Relaxed structures from a DFT study of the reaction Ga-O + NH3 → Ga-NH2 + H-O of one molecule with one Ga-O bond in amorphous InGaZnO4

They can include metastable forms, forms that only their symmetry keeps from distorting, and reference structures, such as a clean host or a free molecule. Many lattices were held, and may come from another functional. Learned potentials proposed many of the starting structures, and made any amorphous part.

A cell of the film after the reaction (15 Ga, 3 H, 15 In, 1 N, 60 O and 15 Zn atoms), relaxed in r2SCAN+rVV10:
109
Lattice="10.7623 0.0658 0.0979 0.0632 10.8061 0.1781 0.0955 0.1814 10.9394" pbc="T T T"
In 1.509 4.73 0.14
In 9.877 2.043 0.222
O 7.634 8.486 0.294
O 2.793 10.627 0.355
O 3.464 2.439 0.547
In 6.414 4.747 0.562
O 8.538 0.465 0.726
O 6.392 2.693 0.791
O 0.189 6.278 0.97
Ga 4.013 0.784 1.11
In 3.73 6.9 1.062
O 10.774 9.062 1.089
Ga 9.399 5.27 1.292
O 10.503 3.693 1.432
O 5.694 10.801 1.365
O 2.839 4.974 1.744
O 0.211 0.972 1.827
O 5.748 6.391 1.868
Zn 7.348 7.605 1.962
In 1.653 10.101 2.053
O 2.468 8.103 2.228
O 7.865 4.319 2.362
Zn 3.399 3.09 2.456
Ga 6.88 2.755 2.561
O 8.893 6.586 2.629
O 3.064 0.923 2.693
Zn 10.678 7.634 2.712
In 9.32 10.745 2.835
Zn 6.426 10.739 3.131
O 7.465 9.16 3.206
In 0.122 2.552 3.292
O 5.249 3.408 3.321
O 7.797 1.415 3.378
Zn 2.009 5.244 3.549
Zn 5.329 5.495 3.51
O 1.973 3.31 3.929
H 5.187 8.97 3.947
Ga 8.434 5.321 3.958
O 9.981 9.117 4.015
H 5.241 1.725 4.139
O 0.886 6.676 4.155
Zn 2.64 7.931 4.24
N 5.262 0.718 4.261
O 3.684 5.974 4.276
O 1.808 9.907 4.278
Ga 3.399 0.122 4.356
O 9.817 4.186 4.402
O 4.343 9.132 4.397
O 10.155 0.974 4.508
O 6.779 5.111 4.844
Ga 8.143 8.678 4.901
H 5.722 0.482 5.147
Zn 5.653 3.539 5.345
O 8.815 6.878 5.3
Ga 0.242 10.097 5.34
Zn 8.286 1.261 5.388
O 6.429 8.031 5.643
Zn 2.425 2.697 5.806
Ga 10.645 6.882 5.787
O 3.172 0.954 5.975
Zn 3.784 5.826 6.147
O 8.504 10.092 6.074
O 3.19 7.864 6.183
O 6.639 2.21 6.326
Zn 9.998 3.968 6.291
Ga 4.838 8.812 6.358
O 4.103 3.589 6.533
O 0.263 8.402 6.478
In 7.101 6.316 6.605
O 9.058 2.369 6.825
O 5.764 10.349 6.899
O 0.924 3.048 6.998
O 10.621 5.643 7.142
O 0.599 10.769 7.059
In 4.852 1.383 7.298
O 5.253 5.99 7.538
O 8.078 4.841 7.714
O 2.587 5.613 7.681
Ga 7.611 3.038 7.895
In 7.56 9.831 7.941
In 10.448 1.514 8.101
Ga 1.211 4.478 8.132
In 2.509 7.602 8.16
Ga 10.84 9.35 8.241
O 7.56 7.668 8.342
O 4.374 8.631 8.305
In 4.414 4.338 8.633
O 5.949 2.882 8.822
O 3.636 0.993 8.881
In 9.278 6.073 8.982
O 9.415 10.36 8.964
In 5.7 7.331 9.261
O 1.648 9.171 9.251
O 8.69 2.434 9.442
O 2.54 3.729 9.428
O 10.356 7.799 9.377
Zn 3.525 9.94 9.604
O 6.593 10.812 9.569
O 10.851 4.775 9.685
O 0.73 1.586 9.8
Ga 2.537 1.891 10.027
Zn 7.017 1.683 10.297
O 4.999 5.642 10.295
O 2.401 6.875 10.348
Ga 0.822 7.903 10.7
O 8.32 5.639 10.81
O 4.874 8.569 10.847
Zn 9.27 9.811 10.851
Ga 6.286 9.753 11.035
